First-principles data

ordered YGa$_{0.5}$Al$_{0.5}$ (space group Fm$\bar{3}$m, no. 225)
functional: AM05+SOC
computed band gap: 0.00 eV